{"formula": "monoclinic Mo2Mn2CrFe", "sg": "#12", "xc": "PET-OMat-S (machine-learned potential)", "energy relative to the composition-weighted average of Mo2Cr3Fe and Mo2Mn3Fe in their R-3m forms [meV per atom]": -13.76}